ScInN2 in C2/m, (100) surface, 14.5 Å film by rev-vdW-DF2 (remark: doubtful: it includes the strain energy of another functional's geometry) -> surface energy 2.21 J/m²